Calculated properties

When CaPtCuGa₂ (I4̄m2) is calculated with GGA-PBEsol, the density of states within about 0.2 eV of the Fermi level is 0.490 states/eV per atom. We ran AM05 on ZrTiTaGe₂ (Cmmm) and found that its density of states within about 0.4 eV of the Fermi level is 0.522 states/eV per atom. We ran HSE on a vanadium-for-Si substitution in orthorhombic BaSiO₃ (sublattice concentration 1/8) and found that its computed widest gap near the Fermi level is 3.528 eV, its computed gap between filled and empty levels is 3.528 eV, its net spin moment of the cell is 1 μB and its largest spin moment on one atom is 0.773 μB. When the (110) surface of Mn2Fe2PdNi3 (P4/mmm) (3.7 Å film) is calculated with GGA-PBEsol, the density of states within about 0.2 eV of the Fermi level is 0.923 states/eV per atom, the spin polarisation near the Fermi level is -38.29 % and the largest spin moment on one atom is 3.685 μB. We ran r²SCAN on a Cr-for-Al substitution (CrAl) (6-fold site) in delta-Pd₂Al₃ (sublattice concentration 1/27) and found that its density of states within about 0.4 eV of the Fermi level is 0.262 states/eV per atom, its spin polarisation near the Fermi level is 12.36 %, its net spin moment of the cell is 4.239 μB and its largest spin moment on one atom is 3.707 μB. We ran r²SCAN on W6PdIr (Pm-3) and found that its volume is 15.6 Å³ per atom. We ran r²SCAN on a neutral vacancy on the O sublattice (v_O) (4-fold site) in V₆WO₁₂ (R3̄) (periodic cell with 38 atoms) and found that its density of states within about 0.4 eV of the Fermi level is 0.310 states/eV per atom, its spin polarisation near the Fermi level is 88.82 %, its net spin moment of the cell is 24 μB and its largest spin moment on one atom is 1.643 μB. We ran PBEsol+DMFT on a neutral vacancy on the Si sublattice (VSi) in LaMnSiN (P4/nmm) (periodic cell with 32 atoms) and found that its largest lasting moment of a d shell in the paramagnet is 3.010 μB and its largest instantaneous moment of a d shell is 3.270 μB. We ran N12-SX on a Ca-for-Ru substitution (CaRu) in TiSi2-type RuAl₂ (sublattice concentration 1/8) (remark: doubtful) and found that its net spin moment of the cell is 0.000 μB. We ran GGA-PBEsol on the (010) face of Ag₂Se (Pnma) (7.2 Å thick layer) and found that its work function is 4.87 eV. When HfNi₂Si₂ (P4/nmm) is calculated with r²SCAN, the lattice constant a is 3.698 Å, the lattice constant c is 9.723 Å, the density is 8.796 g/cm³, the mean distance to the nearest neighbour is 2.358 Å and the shortest distance between two atoms is 2.217 Å. When Ta2Co2AlSb (I-42d) is calculated with r²SCAN, the hole mass (harmonic mean over directions) is 0.668 m_e. When the (100) face of MoRh₂ (Pnma) (4.7 Å thick layer) is calculated with HSE, the work function is 4.71 eV. We ran GGA-PBEsol on the (112̄0) face of MoRu₂Co (P6̄m2) (5.4 Å thick layer) and found that its density of states within about 0.2 eV of the Fermi level is 1.241 states/eV per atom, its spin polarisation near the Fermi level is -10.14 % and its largest spin moment on one atom is 1.706 μB. When a Ta-for-Nb substitution (TaNb) in Y₂NbIr₃ (P6₃/mmc) (sublattice concentration 1/6) is calculated with HSEsol, the density of states within about 0.4 eV of the Fermi level is 0.513 states/eV per atom. When Ca₃Au₃PSb₂ (P6̄2m) is calculated with PET-OMat-S (machine-learned potential), the volume is 23.4 Å³ per atom.